free-standing (111) slab of monoclinic (P21/c) Hf0.5Zr0.5O2 with 5 cation layers, plane-by-plane Hf/Zr ordering, uncovered surfaces | r2SCAN+rVV10 (remark: this method missed its lab check) | change from the bulk in the spacing between cation layers 1 and 2 (counted from the surface, mean of both faces) -0.2 % | change from the bulk in the spacing between cation layers 2 and 3 (counted from the surface, mean of both faces) 0.2 %
In-Ga-O in the amorphous phase (In:Ga at. ratio 1:2), In atom (bonded to 6 O; 2.52 Å from the defect) at an O vacancy (charge +2; the missing O was bonded to 4 In; nearest metals In at 2.0 Å, In at 2.2 Å, In at 2.5 Å, Ga at 3.2 Å and In at 3.5 Å) | LAK on r2SCAN geometries (remark: such values missed their lab check, which had only other elements; a learned potential made the glass; includes a lasting rearrangement of the glass; the sign means little, as η is near 1) | quadrupole coupling C_Q of ¹¹⁵In -280 MHz
surface reaction CH3CH* → CH3C* + H* on the Si-terminated MnP-type RhSi(011) surface (axes b < a < c) | optB88-vdW//rev-vdW-DF2 (remark: the same calculation in rev-vdW-DF2 missed its lab check) | activation barrier from the adsorbed reactant 1.33 eV
zirconium disilicide [Cmcm], Si self-interstitial | DFT (PBEsol) (remark: the same calculation in r2SCAN missed its lab check on diffusion in compounds) | migration barrier (along a) 0.89 eV | activation energy of diffusion, formation plus migration (along a, stoichiometric crystal at 300 °C) 3.82 eV | migration barrier (along b) 1.25 eV | activation energy of diffusion, formation plus migration (along b, stoichiometric crystal at 300 °C) 4.18 eV | migration barrier (along c) 0.93 eV | activation energy of diffusion, formation plus migration (along c, stoichiometric crystal at 300 °C) 3.86 eV
gaseous OtBu, name: tert-butoxyl radical | binary-encounter-Bethe (BEB) theory on Hartree-Fock orbitals with an ωB97M-V threshold (remark: not checked against measurements) | total electron-impact ionization cross section at 70 eV 11.3 Å² | total electron-impact ionization cross section at 100 eV 11.3 Å² | total electron-impact ionization cross section at 200 eV 9.18 Å² | total electron-impact ionization cross section at 500 eV 5.49 Å² | total electron-impact ionization cross section at 1000 eV 3.35 Å²
InGaZnO4 [P2/m], Os on Ga's site, with its cations ordered, in its lowest form at each charge | hybrid DFT (HSE06) (remark: not checked against measurements) | transition level above valence band (+3/+2) 1.06 eV | pressure coefficient of the transition level's height above the valence band (+3/+2) -37 meV/GPa | pressure coefficient of the transition level's depth below the conduction band (+3/+2) 60 meV/GPa
wz-Al0.83Sc0.17N with a cation-site In concentration of 12.5%, cell relaxed to zero stress, single Al34Sc8In6N48 SQS, all units switched together via the layered hexagonal phase | DFT (LDA) (remark: not checked against measurements) | switching barrier 158.2 meV per formula unit | energy of the reversed state relative to the start, with the dopants left in place 2.7 meV per formula unit | spontaneous polarization (half the charge switched along c) 122.8 μC/cm²
K–Te pair (neutral atoms, isolated), positive sign corresponds to δ+ on Te, lowest electronic state obtained | scalar-relativistic r2SCAN | dipole moment (1.2 Å apart) -4.05 D | dipole moment (1.3 Å apart) -1.23 D | dipole moment (1.4 Å apart) -1.39 D | dipole moment (1.5 Å apart) -1.39 D | dipole moment (1.6 Å apart) -1.60 D | dipole moment (1.8 Å apart) -4.06 D
the reaction Ru(dmbd)(CO)2* → Ru(CO)2* + dmbd* on Al-terminated RuAl(100), dmbd: 2,3-dimethylbutadiene | rev-vdW-DF2 (remark: this method puts whole depositions too far uphill) | reaction energy (each species adsorbed separately) -0.71 eV
amorphous Al2O3 with 7.2 OH per nm², reaction O-H* + SiH3Cl → O-SiH3* + HCl, 1.11 nm² cell | ωB97M-V//r2SCAN+rVV10 (remark: r2SCAN+rVV10 missed its lab check on barriers; a higher saddle may lie on the way; includes a surface proton's move; one patch of a glass that a learned potential made; other bonds change too; the saddle may be that of another motion; the slab has a lower form) | activation barrier (from the adsorbed state) 0.64 eV
monoclinic hafnium dioxide, interstitial Ru, μ_tot(q = -1) = 1 μB, μ_tot(q = -2) = 0 μB | HISS (remark: one charge is never the lowest (negative U)) | mass-weighted displacement ΔQ between the charge states (-1/-2) 2.66 amu^½ Å | largest displacement of an atom between the charge states (-1/-2) 0.18 Å
interstitial carbon at the asymmetric Σ27 grain boundary (1 -4 1)/(-11 -4 5) in body-centred cubic tungsten (35.4° misorientation), MLFF-screened site, rank 2 out of 77 counting from the most stable, areal solute concentration 0.78 atoms/nm² | DFT (PBEsol) (remark: not checked against measurements) | segregation energy from its most stable site in bulk W (negative if bound) -2.45 eV
(101) surface of α-cristobalite SiO2 with 4.9 Q³ silanols/nm², loss peak (mostly the O-H stretch of weakly hydrogen-bonded OH bonded to Si; the higher in wavenumber of 2 such) in the infrared difference spectrum (after less before, reacting groups only, field normal to the surface, 20 cm-1 line width) of the step O-MoCl4* + H2O → O-MoCl3(OH)* + HCl (earlier: MoCl5 binds at O-H and loses Cl as HCl), supercell cross-section 1.6 nm² | r2SCAN+rVV10 (remark: such values missed their lab check in r2SCAN+rVV10; the product may have lower forms) | harmonic wavenumber 3696 cm-1
reaction MoHCp(CO)3(g) + 5 NH3(g) → Mo(s) + 5 HCN(g) + 3 CO(g) + 8 H2(g) | optB88-vdW//rev-vdW-DF2 (remark: this method missed its lab check, putting depositions too far uphill) | electronic reaction energy 12.33 eV | reaction free energy with each gas at 1 bar (200 °C) 3.89 eV | reaction free energy with each gas at 1 bar (300 °C) 2.53 eV | reaction free energy with each gas at 1 bar (400 °C) 1.15 eV
B–I pair (neutral atoms, isolated), ΔE = E_pair − ΣE_atom, lowest electronic state identified | scalar-relativistic Hartree-Fock (remark: not checked against measurements) | interaction energy (1.1 Å apart) 41.86 eV | interaction energy (1.2 Å apart) 27.15 eV | interaction energy (1.3 Å apart) 16.94 eV | interaction energy (1.4 Å apart) 9.984 eV | interaction energy (1.5 Å apart) 5.329 eV | interaction energy (1.6 Å apart) 2.268 eV
the reaction CH3CH2CH* → CH3CH2C* + H* on Si-terminated Mo3Si(110) | rev-vdW-DF2 | C-H distance in the transition state (breaking bond) 1.76 Å | magnitude of the transition state's imaginary frequency (rigid slab) 559 cm-1 | net Bader charge on the adsorbate in the transition state -1.20 e | zero-point correction to the forward barrier -0.13 eV